Calculated properties

r²SCAN+rVV10 predicts that one Br atom on free-standing graphene with a four-atom hole (one C and its three neighbours) whose 6 rim atoms each carry one H (permeation TS) has a guest–midplane distance of 0.31 Å, a Bader net charge Q_Br of -0.12 e, a local magnetic moment of Br (PAW sphere) of 0.01 μB, a distance from the guest Br to the nearest C atom in the sheet of 1.97 Å, a greatest distance by which a membrane atom is displaced of 1.14 Å and a distortion energy of the sheet of 2.11 eV.
r²SCAN+rVV10 predicts that single Cl atom on free-standing 1L h-BN with a single B vacancy rimmed by 3 substitutional O atoms (permeation TS) (remark: bonds of the sheet break open) has a guest–midplane distance of 0.13 Å, a Bader net charge Q_Cl of -0.70 e, a local magnetic moment of Cl (PAW sphere) of 0.00 μB, a distance from the guest Cl to the nearest B atom in the sheet of 1.73 Å, a greatest distance by which a membrane atom is displaced of 2.89 Å and a distortion energy of the sheet of 7.05 eV.
r²SCAN+rVV10 predicts that isolated Sc atom on substrate-free 1H-MoSe2 single layer with a through-thickness Se divacancy, one Se atom missing from each face at the same lateral site (at the top of the penetration barrier) has a distance of the atom from the monolayer mid-plane of 0.53 Å, a Bader effective charge of Sc, positive for electron loss of 1.40 e, a m_Hirshfeld(Sc) of 0.19 μB, a total magnetic moment of 1 μB, a closest Sc–Mo distance of 2.60 Å and a closest Sc–Se distance of 2.77 Å.
r²SCAN+rVV10 predicts that isolated Ti atom on a suspended pristine 1T-TiS2 monolayer (at the top of the penetration barrier) has a distance of the atom from the monolayer mid-plane of 0.75 Å and an E_def of the sheet of 5.06 eV.
r²SCAN+rVV10 gives one Ar atom on free-standing single-layer 1H-MoS2 with an opposite-face S divacancy of minimal separation (permeation TS) (remark: bonds of the sheet break open; new bonds form within the sheet) a guest–midplane distance of 0.02 Å, an in-plane radial distance r from the defect center of 0.77 Å, a Bader net charge Q_Ar of -0.11 e, a distance from the guest Ar to the nearest Mo atom in the sheet of 2.47 Å, an in-plane dilation Δr of the opening, as the mean displacement of the closest atoms away from the guest of 0.77 Å and a greatest distance by which a membrane atom is displaced of 1.62 Å.
r²SCAN+rVV10 gives one Pb atom on free-standing nanoporous graphene with a F-terminated one-ring pore (6 C atoms removed, 6 rim atoms each bonded to one F) (at its adsorption site) (remark: this method missed its lab check) a distance of the atom from the monolayer mid-plane of 2.02 Å.
r²SCAN+rVV10 gives one K atom on suspended single-layer 1H-MoTe2 containing one Mo vacancy (at the top of the penetration barrier) a distance of the atom from the monolayer mid-plane of 2.04 Å, a Bader effective charge of K, positive for electron loss of 0.74 e, a m_Hirshfeld(K) of 0.03 μB, a total magnetic moment of 1 μB, a closest K–Te distance of 2.91 Å and an E_def of the sheet of 2.52 eV.
r²SCAN+rVV10 predicts that one S atom on free-standing monolayer h-BN, four-atom hole around one N (that N and its three neighbours removed) (permeation TS) (remark: bonds of the sheet break open; the top is no saddle, but the path's highest minimum) has a guest–midplane distance of 0.11 Å, a Bader net charge Q_S of 1.38 e, a local magnetic moment of S (PAW sphere) of 0.32 μB, a distance from the guest S to the nearest N atom in the sheet of 1.62 Å, a greatest distance by which a membrane atom is displaced of 0.52 Å and a distortion energy of the sheet of 1.01 eV.